## (CH3)3CNH2 on C6H6-precovered Mo(110) (1.7 C6H6/nm²), supercell area of 1.75 nm²
RPBE//rev-vdW-DF2 results
remark: the same calculation in rev-vdW-DF2 missed its lab check on clean surfaces; the clean surface's cell may differ in width
adsorption energy relative to that on the clean surface (positive = destabilized): 0.37 eV

## NbF5 adsorbed on a silicon-terminated NbSi2(10-12) slab precovered with 7.8 chlorine atoms per nm², supercell area of 1.53 nm²
optB88-vdW//rev-vdW-DF2 results
remark: the same calculation in rev-vdW-DF2 missed its lab check on clean surfaces; the surface itself rearranges; the layer rearranges into a lower form than its reference; a ligand has nearly left the adsorbed molecule; the layer has a lower arrangement that the search missed; it binds differently on the clean surface
adsorption energy relative to that on the clean surface (positive = destabilized): 0.14 eV

## adsorbed TaCl5 on the silicon-terminated (10-12) surface of TaSi2 already bearing 6.5 CH3 per square nanometer, supercell area of 1.53 nm²
RPBE//rev-vdW-DF2 results
remark: the same calculation in rev-vdW-DF2 missed its lab check on clean surfaces; the surface itself rearranges; the clean surface was searched harder than the layer; it binds differently on the clean surface
adsorption energy relative to that on the clean surface (positive = destabilized): 0.37 eV

## SiH2I2 adsorbed on Si-terminated PtSi(011) (axes b < a < c) precovered with 15.8 Si per nm², supercell area of 1.58 nm²
r2SCAN+rVV10//rev-vdW-DF2 results
remark: the same calculation in rev-vdW-DF2 missed its lab check on clean surfaces; the search may have missed a lower arrangement of the layer; it binds differently on the clean surface
adsorption energy relative to that on the clean surface (positive = destabilized): 0.02 eV